Simulation summary

At the r2SCAN level, CuAu2PS4 [P1, No. 1] shows a rms displacement along one axis at 0 K (Cu) of 0.057 Å, a rms displacement along one axis at 0 K (Au) of 0.041 Å, a rms displacement along one axis at 0 K (P) of 0.047 Å and a rms displacement along one axis at 0 K (S) of 0.053 Å.
According to r²SCAN+U, Mn(CO3)2 [P21/c, No. 14] has a rms displacement along one axis at 0 K (Mn) of 0.037 Å, a rms displacement along one axis at 0 K (C) of 0.050 Å and a rms displacement along one axis at 0 K (O) of 0.057 Å.
According to r2SCAN, BaTi2O5 [C2, No. 5] has a rms displacement along one axis at 0 K (Ba) of 0.036 Å, a rms displacement along one axis at 0 K (Ti) of 0.039 Å and a rms displacement along one axis at 0 K (O) of 0.057 Å.
At the r²SCAN+U level, LiCrP2O7 [P21, No. 4] shows a rms displacement along one axis at 0 K (Li) of 0.088 Å, a rms displacement along one axis at 0 K (Cr) of 0.037 Å, a rms displacement along one axis at 0 K (P) of 0.039 Å and a rms displacement along one axis at 0 K (O) of 0.057 Å.
At the r2SCAN level, TlMnAs3S6 [P31c, No. 159] shows a rms displacement along one axis at 0 K (Tl) of 0.050 Å, a rms displacement along one axis at 0 K (Mn) of 0.054 Å, a rms displacement along one axis at 0 K (As) of 0.049 Å and a rms displacement along one axis at 0 K (S) of 0.059 Å.
According to r2SCAN, alpha-AgVO3 has a rms displacement along one axis at 0 K (Ag) of 0.052 Å, a rms displacement along one axis at 0 K (V) of 0.046 Å and a rms displacement along one axis at 0 K (O) of 0.070 Å.
According to r²SCAN+rVV10, HgGaSbTe [R3m, No. 160] has a rms displacement along one axis at 0 K (Hg) of 0.047 Å, a rms displacement along one axis at 0 K (Ga) of 0.047 Å, a rms displacement along one axis at 0 K (Sb) of 0.041 Å and a rms displacement along one axis at 0 K (Te) of 0.043 Å.
At the r2SCAN level, AgScV2O7 [C2, No. 5] shows a rms displacement along one axis at 0 K (Ag) of 0.056 Å, a rms displacement along one axis at 0 K (Sc) of 0.043 Å, a rms displacement along one axis at 0 K (V) of 0.040 Å and a rms displacement along one axis at 0 K (O) of 0.065 Å.
At the r²SCAN+U+rVV10 level, NH4VO(PO4)·H2O [P21, No. 4] shows a rms displacement along one axis at 0 K (N) of 0.073 Å, a rms displacement along one axis at 0 K (H) of 0.145 Å, a rms displacement along one axis at 0 K (V) of 0.043 Å, a rms displacement along one axis at 0 K (P) of 0.044 Å and a rms displacement along one axis at 0 K (O) of 0.064 Å.
At the r²SCAN+U+rVV10 level, CrRhBr6 [C2, No. 5] shows a rms displacement along one axis at 0 K (Cr) of 0.044 Å, a rms displacement along one axis at 0 K (Rh) of 0.036 Å and a rms displacement along one axis at 0 K (Br) of 0.046 Å.
At the r2SCAN level, AgScSe2 [P212121, No. 19] shows a rms displacement along one axis at 0 K (Ag) of 0.056 Å, a rms displacement along one axis at 0 K (Sc) of 0.050 Å and a rms displacement along one axis at 0 K (Se) of 0.043 Å.
According to r²SCAN+rVV10, ordered Hg0.5Zn0.5Se [P-4m2, No. 115] has a rms displacement along one axis at 0 K (Hg) of 0.047 Å, a rms displacement along one axis at 0 K (Zn) of 0.051 Å and a rms displacement along one axis at 0 K (Se) of 0.045 Å.
At the r²SCAN+U level, CoMn2SiO4 [Cm, No. 8] shows a rms displacement along one axis at 0 K (Co) of 0.048 Å, a rms displacement along one axis at 0 K (Mn) of 0.047 Å, a rms displacement along one axis at 0 K (Si) of 0.043 Å and a rms displacement along one axis at 0 K (O) of 0.059 Å.
According to r²SCAN+U, Rb3UF7 [Cm, No. 8] has a rms displacement along one axis at 0 K (Rb) of 0.053 Å, a rms displacement along one axis at 0 K (U) of 0.034 Å and a rms displacement along one axis at 0 K (F) of 0.074 Å.
According to r²SCAN+rVV10, TlV3O6(SeO3)2 [P63, No. 173] has a rms displacement along one axis at 0 K (Tl) of 0.053 Å, a rms displacement along one axis at 0 K (V) of 0.040 Å, a rms displacement along one axis at 0 K (Se) of 0.039 Å and a rms displacement along one axis at 0 K (O) of 0.060 Å.
According to r2SCAN, Ti6O11(OH)2 [C2/m, No. 12] has a rms displacement along one axis at 0 K (Ti) of 0.039 Å, a rms displacement along one axis at 0 K (O) of 0.058 Å and a rms displacement along one axis at 0 K (H) of 0.145 Å.
At the r2SCAN level, VO2F [Cc, No. 9] shows a rms displacement along one axis at 0 K (V) of 0.039 Å, a rms displacement along one axis at 0 K (O) of 0.062 Å and a rms displacement along one axis at 0 K (F) of 0.061 Å.
According to r²SCAN+rVV10, SrSn3S4 [Pm, No. 6] has a rms displacement along one axis at 0 K (Sr) of 0.045 Å, a rms displacement along one axis at 0 K (Sn) of 0.045 Å and a rms displacement along one axis at 0 K (S) of 0.056 Å.
According to r2SCAN, Mg2Zn3SeS4 [I-4m2, No. 119] has a rms displacement along one axis at 0 K (Mg) of 0.059 Å, a rms displacement along one axis at 0 K (Zn) of 0.048 Å, a rms displacement along one axis at 0 K (Se) of 0.046 Å and a rms displacement along one axis at 0 K (S) of 0.051 Å.
According to r²SCAN+rVV10, Ba2LaAlS5 [Cmc21, No. 36] has a rms displacement along one axis at 0 K (Ba) of 0.040 Å, a rms displacement along one axis at 0 K (La) of 0.037 Å, a rms displacement along one axis at 0 K (Al) of 0.054 Å and a rms displacement along one axis at 0 K (S) of 0.055 Å.
According to r2SCAN, RbGeIO6 [P312] has a rms displacement along one axis at 0 K (Rb) of 0.052 Å, a rms displacement along one axis at 0 K (Ge) of 0.036 Å, a rms displacement along one axis at 0 K (I) of 0.030 Å and a rms displacement along one axis at 0 K (O) of 0.055 Å.
At the r2SCAN level, CaRuF6 [R-3] shows a rms displacement along one axis at 0 K (Ca) of 0.054 Å, a rms displacement along one axis at 0 K (Ru) of 0.040 Å and a rms displacement along one axis at 0 K (F) of 0.073 Å.
At the r2SCAN level, MgIrO4 [Pnc2, No. 30] shows a rms displacement along one axis at 0 K (Mg) of 0.050 Å, a rms displacement along one axis at 0 K (Ir) of 0.024 Å and a rms displacement along one axis at 0 K (O) of 0.052 Å.
At the r²SCAN+rVV10 level, ZnTe [P63mc, No. 186] shows a rms displacement along one axis at 0 K (Te) of 0.040 Å.
According to r²SCAN+U, FeNbO3F [P21/m, No. 11] has a rms displacement along one axis at 0 K (Fe) of 0.047 Å, a rms displacement along one axis at 0 K (Nb) of 0.032 Å, a rms displacement along one axis at 0 K (O) of 0.059 Å and a rms displacement along one axis at 0 K (F) of 0.063 Å.
According to r2SCAN, alpha′-Ga2S3 [Cc, No. 9] has a rms displacement along one axis at 0 K (Ga) of 0.044 Å and a rms displacement along one axis at 0 K (S) of 0.053 Å.
At the r²SCAN+rVV10 level, CdSbP [C2, No. 5] shows a rms displacement along one axis at 0 K (Cd) of 0.047 Å, a rms displacement along one axis at 0 K (Sb) of 0.039 Å and a rms displacement along one axis at 0 K (P) of 0.051 Å.
According to r2SCAN, AgZn2MnSe4 [I-42m, No. 121] has a rms displacement along one axis at 0 K (Ag) of 0.052 Å, a rms displacement along one axis at 0 K (Zn) of 0.051 Å, a rms displacement along one axis at 0 K (Mn) of 0.051 Å and a rms displacement along one axis at 0 K (Se) of 0.046 Å.
According to r²SCAN+rVV10, ordered Mg0.5Cd0.5Se [P3m1, No. 156] has a rms displacement along one axis at 0 K (Mg) of 0.062 Å, a rms displacement along one axis at 0 K (Cd) of 0.048 Å and a rms displacement along one axis at 0 K (Se) of 0.047 Å.
According to r2SCAN, BaAu2(SO4)4 [C2/m, No. 12] has a rms displacement along one axis at 0 K (Ba) of 0.040 Å, a rms displacement along one axis at 0 K (Au) of 0.035 Å, a rms displacement along one axis at 0 K (S) of 0.047 Å and a rms displacement along one axis at 0 K (O) of 0.066 Å.
At the r2SCAN level, Cu6SnO8 [Fm-3m, No. 225] shows a rms displacement along one axis at 0 K (Cu) of 0.040 Å, a rms displacement along one axis at 0 K (Sn) of 0.031 Å and a rms displacement along one axis at 0 K (O) of 0.053 Å.
According to r²SCAN+rVV10, ZnIn2Se2S2 [C2, No. 5] has a rms displacement along one axis at 0 K (Zn) of 0.050 Å, a rms displacement along one axis at 0 K (In) of 0.042 Å, a rms displacement along one axis at 0 K (Se) of 0.044 Å and a rms displacement along one axis at 0 K (S) of 0.054 Å.